DFT results

r2SCAN run on amorphous In-Ga oxide (In:Ga = 1:2), In atom (bonded to 5 O; to 6 O without the defect; 2.20 Å from the defect) at an O vacancy (charge 0; the missing O was bonded to 2 In and 2 Ga; nearest metals Ga at 1.5 Å, In at 1.8 Å, In at 2.2 Å, Ga at 2.5 Å and Ga at 3.7 Å) (remark: not checked against measurements; a learned potential made the glass; with the core hole its sign may differ) finished: In 1s XPS binding energy shift (initial-state approximation) referenced to the mean of all In sites in the defect-free film = 0.23 eV, In 1s binding energy shift without final-state effects, relative to the same atom in the absence of the defect = 0.50 eV
rev-vdW-DF2 run on HCOO/Rh(100) adsorption system finished: closest O(ads)–Rh(surf) contact = 2.08 Å, O-C bond length of the adsorbed species = 1.26 Å, C-H bond length of the adsorbed species = 1.11 Å